With DFT (r2SCAN), we obtain for cubic LiCaCoH₆ (F-43m) a mean atomic volume of 8.5 Å3/atom.